{"formula": "alpha-quartz SiO2", "case": "defect pair of a N atom occupying an O lattice site and a Hf atom occupying a Si lattice site (NO–HfSi), charge +2, C1 symmetry, atom: the defect's N, with 1 O, 1 Si and 1 Hf as neighbours", "xc": "r2SCAN meta-GGA", "on-site force constant along the stiffest axis (all other atoms fixed) [eV/Å²]": 56.1, "on-site force constant along the intermediate principal axis (all other atoms fixed) [eV/Å²]": 20.9, "smallest eigenvalue of the on-site force-constant matrix with all other atoms held fixed [eV/Å²]": 6.53}
{"formula": "B at the Σ3 (112)[1-10] twin (coherent, symmetric tilt) in bcc Mo", "case": "interstitial solute, 2.74×10¹⁴ atoms/cm²", "xc": "LAK + Landauer transport", "remark": "the same calculation in r2SCAN missed its lab check on pure metals' clean boundaries; may not be converged", "ΔγGB (specific resistance change from the clean GB) [fΩ m²]": 0.12, "resistance–area product (RA) [fΩ m²]": 0.797, "electron reflection coefficient R (mean) [%]": 47.9, "Landauer conductance per unit area [×10¹⁵ S/m²]": 0.6011}
{"formula": "reaction Ru(EtCp)(dmpd)* → Ru(dmpd)* + (EtCp)* on Ru(0001) precovered with 10.1 H per nm²", "case": "1.59 nm² cell, dmpd: 2,4-dimethylpentadienyl", "xc": "harmonic transition-state theory on optB88-vdW//rev-vdW-DF2", "remark": "the same calculation in rev-vdW-DF2 missed its lab check on clean surfaces' barriers; the layer rearranges into a higher form than its reference, and a lower one may exist; the search may have missed a lower arrangement of the layer; DFT didn't follow the whole path; the saddle is mainly another motion than the bond's breaking; may be too fast, as any rise to the separated fragments isn't counted", "200 °C forward rate constant, log10(k/s⁻¹)": -4.3, "300 °C forward rate constant, log10(k/s⁻¹)": -1.3, "400 °C forward rate constant, log10(k/s⁻¹)": 0.8}
{"formula": "gas-phase dissociative ionization e⁻ + Ga(NEt2)2 → Ga(NEt2) + NEt2⁺ (rearranged) + 2 e⁻", "xc": "B2GP-PLYP-D3(BJ)//ωB97X-D3(BJ)", "remark": "not checked against measurements", "0 K thermochemical limit for the reaction [eV]": 6.15}
{"formula": "molybdenum silicide (MoSi2)", "sg": "I4/mmm", "case": "C11b crystal, compressed along [100], cell otherwise free to relax", "xc": "r2SCAN meta-GGA", "remark": "past the first instability in r2SCAN", "d(Si–Si) of the most stretched bond at a compressive strain of 17% [Å]": 2.564, "d(Si–Si) of the most stretched bond at a compressive strain of 18% [Å]": 2.555}
{"formula": "WCl6 adsorbed on H-terminated Si(100)-(2×1) with one H per dimer atom", "case": "adsorbed without dissociation, 0.85/nm²", "xc": "HSE06-D3//r2SCAN+rVV10", "remark": "not checked against measurements; the gap nearly closes, so it's sensitive to the cell and method", "adsorption energy (negative if bound) [eV]": -0.73}
{"formula": "amorphous InGaZnO_x (In/Ga/Zn molar ratio 1/2/1)", "case": "O atom (bonded to 2 In and 1 Ga; 3.93 Å from the defect) at interstitial H (charge -1; as a hydroxyl; nearest metals Ga at 2.3 Å, In at 2.5 Å, Ga at 2.6 Å, In at 2.8 Å and Ga at 2.9 Å)", "xc": "HSE06 on r2SCAN geometries", "remark": "such values missed their lab check; a learned potential made the glass; it may ionize in a larger cell; metals trap two of the electrons, and in HSE06 such forms are almost never as stable as charge +1; includes a lasting rearrangement of the glass", "¹⁷O C_Q [MHz]": 4.75}
{"formula": "pair of neutral Hg and Bi atoms in vacuum", "case": "lowest-lying state found, unrestricted orbitals", "xc": "scalar-relativistic r2SCAN", "difference between the numbers of majority- and minority-spin electrons at 1 Å": 1, "difference between the numbers of majority- and minority-spin electrons at 1.1 Å": 1, "difference between the numbers of majority- and minority-spin electrons at 1.2 Å": 1, "difference between the numbers of majority- and minority-spin electrons at 1.3 Å": 1, "difference between the numbers of majority- and minority-spin electrons at 1.4 Å": 1, "difference between the numbers of majority- and minority-spin electrons at 1.5 Å": 1}
{"formula": "amorphous InGaZnO_x (In/Ga/Zn molar ratio 4/2/3)", "case": "Zn atom (bonded to 4 O; to 5 O without the defect; 2.25 Å from the defect) at an O vacancy holding one H (charge +1; as H on metal; the missing O was bonded to 2 In and 2 Zn; nearest metals In at 2.0 Å, Zn at 2.2 Å, In at 2.3 Å, Zn at 2.6 Å and In at 3.4 Å)", "xc": "LAK on r2SCAN geometries", "remark": "such values missed their lab check; a learned potential made the glass; the sign means little, as η is near 1", "⁶⁷Zn quadrupole coupling constant (C_Q) [MHz]": -12.5}
{"formula": "amorphous InGaZnO_x (In/Ga/Zn molar ratio 1/1/4)", "case": "Zn atom (bonded to 5 O at 1.99 to 2.23 Å), defect-free, melt-quenched sample 1", "xc": "r2SCAN with semicore states", "remark": "such values missed their lab check; a learned potential made the glass", "⁶⁷Zn quadrupole coupling constant (C_Q) [MHz]": -14.2}
{"formula": "amorphous-phase Al2O3, θ(F) = 7.2 nm⁻²", "case": "reaction Al(HCOO)* + F* + HCOOH(g) → Al(HCOO)2* + HF(g) at a top Al atom (originally bonded to 2 O and 2 F), 1.11 nm^2 surface supercell", "xc": "r2SCAN+rVV10", "remark": "not checked against measurements; a state may be metastable; one patch of a glass that a learned potential made; the surface is metastable, as it has a lower form", "energy change on ligand uptake [eV]": 0.07}
{"formula": "amorphous InGaZnO4", "case": "O atom (bonded to 1 In and 3 Zn; 3.10 Å from the defect) at an O vacancy (charge 0; the missing O was bonded to 1 Ga and 3 Zn; nearest metals Zn at 1.7 Å, Zn at 1.8 Å, Ga at 1.8 Å, Zn at 2.6 Å and In at 3.4 Å)", "xc": "r2SCAN meta-GGA", "remark": "such values missed their lab check; a learned potential made the glass", "¹⁷O C_Q [MHz]": -1.84, "quadrupolar asymmetry": 0.41}
{"formula": "ZrSiO4", "sg": "I4_1/amd", "case": "Ir atom occupying a Zr lattice site (IrZr)", "xc": "r2SCAN meta-GGA", "Ir–O nearest-neighbour bond length for charge -1 [Å]": 2.04, "Ir off-site displacement, q = -1 [Å]": 0.46, "Ir–O nearest-neighbour bond length for charge -3 [Å]": 2.07, "Ir off-site displacement, q = -3 [Å]": 0.70}
{"formula": "monoclinic ZrO2", "case": "interstitial Cu atom (Cu_i)", "xc": "r2SCAN with HSE06 band edges", "remark": "a lower state may be missing", "0–0 transition energy for electron capture starting from charge state +2 [eV]": 2.84, "Franck-Condon shift dFC for capture of an electron by a center of charge +2 [eV]": 1.24, "mean phonon energy of the q → q − 1 electron-capture transition with q = +2 [meV]": 53, "classical ΔEb for nonradiative electron capture at charge +2 [eV]": 0.52, "emission linewidth at 300 K for electron capture by the +2 charge state [eV]": 0.69}
{"formula": "splitting of CH2CO* into co-products CH2* and CO* on the (0001) face of cobalt", "xc": "optB88-vdW//rev-vdW-DF2", "remark": "the same calculation in rev-vdW-DF2 missed its lab check", "intrinsic activation energy of the surface step, from the adsorbed reactant [eV]": 0.07, "TS energy vs. gas-phase reactant [eV]": -1.28}
{"formula": "gaseous GeCl3⁺", "case": "singlet, cation of: trichlorogermyl radical", "xc": "ωB97X-D3(BJ)", "distance from central Ge to ligand Cl [Å]": 2.038, "Cl–Ge–Cl angle [deg]": 120}
{"formula": "SiClF2* → SiClF* + F* on the Si-terminated tetragonal WSi2(112) surface", "xc": "r2SCAN+rVV10//rev-vdW-DF2", "remark": "the same calculation in rev-vdW-DF2 missed its lab check; the surface itself rearranges", "intrinsic activation energy of the surface step, from the adsorbed reactant [eV]": 0.33}
{"formula": "gas-phase dissociative ionization e⁻ + SiMe2I2 → SiMeI2 + CH3⁺ + 2 e⁻", "xc": "r2SCAN-D4//ωB97X-D3(BJ)", "remark": "not checked against measurements", "0 K thermochemical limit for the reaction [eV]": 13.59}
{"formula": "zinc-blende GaAs", "sg": "F-43m", "case": "Cl on As's site, charge 0", "xc": "r2SCAN meta-GGA", "mean Bader charge on 2 Ga atoms at 2.4 Å from the defect centre [e]": 0.76, "mean Bader charge on 2 Ga atoms at 3.0 Å from the defect centre [e]": 0.54, "mean Bader charge on 4 As atoms at 3.5 Å from the defect centre [e]": -0.65, "mean Bader charge on 2 As atoms at 3.8 Å from the defect centre [e]": -0.63, "mean Bader charge on 2 Ga atoms at 3.9 Å from the defect centre [e]": 0.67, "mean Bader charge on 2 As atoms at 4.1 Å from the defect centre [e]": -0.67}
{"formula": "hexagonal La2O3", "sg": "P-3m1", "case": "interstitial N", "xc": "HSE06 hybrid DFT", "remark": "a lower state may be missing; this method missed its lab check on levels", "0–0 transition energy for electron capture starting from charge state 0 [eV]": 2.75, "Franck-Condon shift dFC for capture of an electron by a center of charge 0 [eV]": 1.20, "mean phonon energy of the q → q − 1 electron-capture transition with q = 0 [meV]": 80, "classical ΔEb for nonradiative electron capture at charge 0 [eV]": 0.50, "PL peak position for radiative electron capture by the 0 charge state [eV]": 1.55, "emission linewidth at 300 K for electron capture by the 0 charge state [eV]": 0.77}
{"formula": "2H-WS2", "case": "interstitial H atom (H_i), 2H polytype, at the measured lattice, charge +1, D3h symmetry, local vibrational mode: the 3rd highest of 3, mostly of atoms other than the defect's H, in a phonon gap", "xc": "RPBE", "remark": "its lab check passed, but had no case like this", "harmonic wavenumber [1/cm]": 199}
{"formula": "H3PO4 + Si(OH)3(OSiF3) → SiF3(OP(O)(OH)2) + Si(OH)4 in water", "case": "1 M in pure H2O, no dissociation, no explicit solvent waters", "xc": "ωB97M-V/SMD//B3LYP-D4", "remark": "checked against only a few measurements", "ΔG_rxn at 25 °C [kJ mol⁻¹]": 23.7, "ΔE_elec of reaction [kJ mol⁻¹]": 24.8}
{"formula": "first-order saddle point on the gas-phase protolysis pathway from ZrF4 + HCOOH to Zr(HCOO)F3 + HF", "case": "singlet PES", "xc": "ωB97X-D3(BJ)", "bond-breaking Zr···F distance [Å]": 2.34, "Zr–F Mayer BO (bond being broken)": 0.28, "bond-breaking H···O distance [Å]": 1.55, "H–O Mayer BO (bond being broken)": 0.14, "distance between the Zr and O atoms of the bond being made [Å]": 2.16, "Mayer bond order of the developing zirconium–oxygen bond": 0.73}
{"formula": "reaction Fe(CO)4(NH3)(g) → Fe(CO)4(g) + NH3(g)", "xc": "B2GP-PLYP-D3(BJ)//ωB97X-D3(BJ)", "remark": "not checked against measurements; the double hybrid and the other functionals disagree; a ground state's spin is unsure; spin-contaminated", "bond cleavage energy at 0 K [eV]": 2.28}